DFT results

Ba1 Cu4 P2 (C2/m) by DFT-PBEsol => Debye temperature from elastic constants 307.1 K
Al3 Cu1 Ni2 (P4/mmm), (110) surface, 4.1 Å thick layer by DFT-PBEsol => surface energy σ 1.64 J/m²
Ga6Se5S (P3m1) by PBE0 => computed largest E_g near the Fermi energy 2.485 eV, computed gap between the highest occupied and lowest unoccupied levels 2.485 eV
Cu3 Fr1 Na2 P2 (R-3m), P_Cu⁰, 32-atom host supercell by HLE16 => computed largest E_g near the Fermi energy 1.340 eV, computed gap between the highest occupied and lowest unoccupied levels 0.000 eV